First-principles data

ordered Ga₀.₆Al₀.₄P₀.₈Sb₀.₁As₀.₁ (Pm)
functional: PET-OMat-S (machine-learned potential)
aggregate compressional wave velocity V_P: 5.917 km/s
speed of sound (shear waves, polycrystal): 3.437 km/s
Debye temperature from elastic wave velocities: 405.6 K

davemaoite (CaSiO₃) (Pm-3m)
functional: DFT-PBEsol
aggregate compressional wave velocity V_P: 10.29 km/s
speed of sound (shear waves, polycrystal): 6.198 km/s
Debye temperature from elastic wave velocities: 977.2 K
expt.: CaSiO3 (wollastonite, P-1): longitudinal speed of sound 7.48 km/s, transverse speed of sound 4.26 km/s, Debye temperature 594 K (from elastic constants)

ordered Sr₀.₅Ca₀.₅Se₀.₅S₁.₅ (Aem2)
functional: DFT-PBEsol
aggregate compressional wave velocity V_P: 5.136 km/s
speed of sound (shear waves, polycrystal): 2.942 km/s
Debye temperature from elastic wave velocities: 344.6 K

Ga8Al4AsPSb10 (Cm)
functional: PET-OMAD-S (machine-learned potential)
aggregate compressional wave velocity V_P: 4.221 km/s
speed of sound (shear waves, polycrystal): 2.364 km/s
Debye temperature from elastic wave velocities: 259.6 K

B₅P₂AsSb₂ (C2)
functional: DFT-PBEsol
aggregate compressional wave velocity V_P: 7.612 km/s
speed of sound (shear waves, polycrystal): 4.854 km/s
Debye temperature from elastic wave velocities: 656.4 K

Y2TaNbN4O2 (Pm)
functional: HSE12+SOC
aggregate compressional wave velocity V_P: 6.405 km/s
speed of sound (shear waves, polycrystal): 3.283 km/s
Debye temperature from elastic wave velocities: 467.1 K

PuS (Fm-3m)
functional: MACE-MPA-0 (machine-learned potential)
aggregate compressional wave velocity V_P: 3.787 km/s
speed of sound (shear waves, polycrystal): 2.232 km/s
Debye temperature from elastic wave velocities: 262.9 K

VRuTe₃ (R-3)
functional: DFT (r2SCAN)
aggregate compressional wave velocity V_P: 3.521 km/s
speed of sound (shear waves, polycrystal): 1.879 km/s
Debye temperature from elastic wave velocities: 217.4 K

Mn5Ge (Cmmm)
functional: DFT-PBEsol
remark: doubtful
aggregate compressional wave velocity V_P: 6.199 km/s
speed of sound (shear waves, polycrystal): 3.249 km/s
Debye temperature from elastic wave velocities: 484.7 K

H₄NCl phase III
functional: DFT (r2SCAN)
aggregate compressional wave velocity V_P: 5.406 km/s
speed of sound (shear waves, polycrystal): 3.040 km/s
Debye temperature from elastic wave velocities: 479.6 K
expt.: H4NCl (solid, Pm-3m): Debye temperature 278 K (from elastic constants, counted per ion, not per atom)

spinel MgGa₂O₄ (Fd-3m)
functional: hybrid DFT (HSE06)
aggregate compressional wave velocity V_P: 7.633 km/s
speed of sound (shear waves, polycrystal): 4.065 km/s
Debye temperature from elastic wave velocities: 619.9 K

NbCoPb (F-43m)
functional: DFT (LDA)
aggregate compressional wave velocity V_P: 4.800 km/s
speed of sound (shear waves, polycrystal): 2.484 km/s
Debye temperature from elastic wave velocities: 318.7 K

ordered Mg₀.₆Cd₀.₂Hg₀.₂Se₀.₂Te₀.₈ (P1)
functional: DFT-PBEsol
aggregate compressional wave velocity V_P: 3.385 km/s
speed of sound (shear waves, polycrystal): 1.609 km/s
Debye temperature from elastic wave velocities: 169.3 K

Li₄Mg₄Bi₃As (P-43m)
functional: DFT-PBEsol
aggregate compressional wave velocity V_P: 3.865 km/s
speed of sound (shear waves, polycrystal): 2.316 km/s
Debye temperature from elastic wave velocities: 264.7 K

FePd₂Au (P4/mmm)
functional: DFT-PBEsol
aggregate compressional wave velocity V_P: 4.490 km/s
speed of sound (shear waves, polycrystal): 2.127 km/s
Debye temperature from elastic wave velocities: 292.1 K

Pt6Ni5Al (C2/m)
functional: DFT-PBEsol
aggregate compressional wave velocity V_P: 4.848 km/s
speed of sound (shear waves, polycrystal): 2.475 km/s
Debye temperature from elastic wave velocities: 350.9 K

ordered Ta₀.₅Nb₀.₅Mo₅ (C2/m)
functional: DFT-PBEsol
aggregate compressional wave velocity V_P: 6.279 km/s
speed of sound (shear waves, polycrystal): 3.342 km/s
Debye temperature from elastic wave velocities: 444.5 K

Nb₄Ru₄CN₃ (I4mm)
functional: DFT-PBEsol
aggregate compressional wave velocity V_P: 7.366 km/s
speed of sound (shear waves, polycrystal): 4.125 km/s
Debye temperature from elastic wave velocities: 600.0 K

HfRuCoAl (F-43m)
functional: DFT-PBEsol
aggregate compressional wave velocity V_P: 5.683 km/s
speed of sound (shear waves, polycrystal): 3.168 km/s
Debye temperature from elastic wave velocities: 434.7 K

FeCoNi₃ (Cmcm)
functional: DFT-PBEsol
aggregate compressional wave velocity V_P: 6.447 km/s
speed of sound (shear waves, polycrystal): 3.520 km/s
Debye temperature from elastic wave velocities: 532.9 K

TiNiCuAl (Imm2)
functional: MACE-MPA-0 (machine-learned potential)
aggregate compressional wave velocity V_P: 6.088 km/s
speed of sound (shear waves, polycrystal): 3.100 km/s
Debye temperature from elastic wave velocities: 437.5 K

K2LiAlH6 (Fm-3m)
functional: SevenNet-0+D3(BJ) (machine-learned potential)
aggregate compressional wave velocity V_P: 6.266 km/s
speed of sound (shear waves, polycrystal): 3.633 km/s
Debye temperature from elastic wave velocities: 533.2 K

In₃Al₃GaP₂As₅ (Cm)
functional: DFT-PBEsol
aggregate compressional wave velocity V_P: 5.011 km/s
speed of sound (shear waves, polycrystal): 2.790 km/s
Debye temperature from elastic wave velocities: 319.9 K
directionally averaged hole effective mass (harmonic mean): 0.163 mₑ

Ti₂Pt₆Cu₃Ag (Cm)
functional: DFT-PBEsol
aggregate compressional wave velocity V_P: 4.729 km/s
speed of sound (shear waves, polycrystal): 2.410 km/s
Debye temperature from elastic wave velocities: 332.3 K

TiZr₂Ga₂ (P4/mbm)
functional: DFT-PBEsol
aggregate compressional wave velocity V_P: 5.827 km/s
speed of sound (shear waves, polycrystal): 3.409 km/s
Debye temperature from elastic wave velocities: 426.4 K

ordered Cu₂Al₀.₅In₀.₅S₃ (Cm)
functional: DFT-PBEsol
aggregate compressional wave velocity V_P: 5.261 km/s
speed of sound (shear waves, polycrystal): 2.463 km/s
Debye temperature from elastic wave velocities: 312.0 K

Rb4TeSSe4 (Cm)
functional: DFT-PBEsol
aggregate compressional wave velocity V_P: 2.624 km/s
speed of sound (shear waves, polycrystal): 1.495 km/s
Debye temperature from elastic wave velocities: 154.5 K

ordered CsRhSe₁.₅S₀.₅ (Cm)
functional: DFT-PBEsol
aggregate compressional wave velocity V_P: 4.018 km/s
speed of sound (shear waves, polycrystal): 2.245 km/s
Debye temperature from elastic wave velocities: 258.7 K

TaSb (P2₁3)
functional: PET-OMat-S (machine-learned potential)
aggregate compressional wave velocity V_P: 4.069 km/s
speed of sound (shear waves, polycrystal): 2.020 km/s
Debye temperature from elastic wave velocities: 247.8 K

ZnAl2Se4 (Fd-3m)
functional: DFT-PBEsol
aggregate compressional wave velocity V_P: 4.995 km/s
speed of sound (shear waves, polycrystal): 2.713 km/s
Debye temperature from elastic wave velocities: 326.6 K

Fe5Co (P2/m)
functional: DFT (r2SCAN)
aggregate compressional wave velocity V_P: 6.066 km/s
speed of sound (shear waves, polycrystal): 3.139 km/s
Debye temperature from elastic wave velocities: 463.0 K

ordered Mg₀.₅Cd₀.₂₅Zn₀.₂₅Te (Cm)
functional: DFT-PBEsol
aggregate compressional wave velocity V_P: 3.513 km/s
speed of sound (shear waves, polycrystal): 1.705 km/s
Debye temperature from elastic wave velocities: 179.3 K